formula; method; remark; 0 K dissociation energy [eV]
the gas-phase dissociation i-Si4H10⁻ → Si(SiH3)3 + H⁻; ωB97M-V//ωB97X-D3(BJ); not checked against measurements; 2.87
gas-phase dissociation ScCl3(SMe2)⁻ → ScCl2(SMe2) + Cl⁻; ωB97M-V//ωB97X-D3(BJ); not checked against measurements; 2.59
the gas-phase dissociation GaMe2(iBu)⁺ → GaMe2 + iBu⁺ (rearranged); ωB97M-V//ωB97X-D3(BJ); not checked against measurements; 1.43
gas-phase reaction HSO2⁻ → S(O)H + O⁻; ωB97M-V//ωB97X-D3(BJ); not checked against measurements; 4.83
gas-phase dissociation BCl2(NHtBu)⁻ → BCl2 + NHtBu⁻; ωB97M-V//ωB97X-D3(BJ); "not checked against measurements; the ion is at best metastable; a dipole-bound anion wouldn't show in this basis"; 4.22
reaction SiH2F2⁺(g) → SiHF2(g) + H⁺(g); ωB97M-V//ωB97X-D3(BJ); not checked against measurements; 5.50
gas-phase dissociation TeH(vinyl)⁺ → TeH⁺ + C2H3; ωB97M-V//ωB97X-D3(BJ); not checked against measurements; 3.44
gas-phase reaction SOF⁻ → SO + F⁻; ωB97M-V//ωB97X-D3(BJ); not checked against measurements; 1.71